wurtzite-derived zinc silicon nitride, Bi incorporated on the Zn sublattice (Bi_Zn), 1 of 8 replaced by PBEsol → substitution energy 5.21 eV
Sr2PtNi3Ge4 in C222 by HSE06 → average DOS within approximately ±0.4 eV of the Fermi level 0.399 states/eV per atom
Mo2Se2Te4Ti in P3m1, Bi incorporated on the Te sublattice (Bi_Te) (site 2 of 4), 1 of 16 replaced by r²SCAN+rVV10 (remark: doubtful: the moment doesn't fit the electron count, so bands are partly filled on this k-mesh) → computed electronic gap between occupied and empty levels 0.000 eV
Cd2MgSSe2 (010) in Cmc2_1, film 3.6 angstroms in thickness by PBEsol → surface energy σ 0.34 J m⁻²
Ce3SnS8 in Pm-3m by MS1 (remark: doubtful: the cell and its end members may not have kept one structure) → excess enthalpy over a mechanical mixture of Fm-3m CeS2 and Fm-3m SnS2 17.31 meV atom⁻¹
cesium tetrafluoroantimonate in C2 by r2SCAN → computed width of the largest electronic gap close to E_F 4.865 eV, computed electronic gap between occupied and empty levels 4.865 eV
MoN2Zn (11-20) in P6_3/mmc, film 5.8 angstroms in thickness by LDA (remark: doubtful: it includes the strain energy of another functional's geometry) → surface energy σ 2.92 J m⁻²
L12 Co3Ta, Cr incorporated on the Co sublattice (Cr_Co), 1 of 24 replaced by r2SCAN (remark: doubtful) → cell spin magnetic moment 17.59 μB
Nb2RuSi2 (100) in P4/mbm, film 12.1 angstroms in thickness by PBEsol → surface energy σ 2.89 J m⁻²
tetragonal zircon BiVO4 in I41/amd, Ca substituting for Bi, 1 in 6 by r2SCAN → substitution energy -2.86 eV
Al3Au7 in P6_3mc, neutral Al on the Au site (Al_Au) (12-fold site), calculated in a cell of 40 atoms by SCAN+rVV10 → average DOS within approximately ±0.4 eV of the Fermi level 0.284 states/eV per atom
Ag3Al2AuHg2Sc8 in Cm by PBEsol → average DOS within approximately ±0.4 eV of the Fermi level 0.889 states/eV per atom, highest Γ-point phonon frequency of the simulation cell 291.3 1/cm, excess enthalpy over a mechanical mixture of R-3m Sc4Ag2HgAl and R-3m Sc4Au2HgAl -1.333 meV atom⁻¹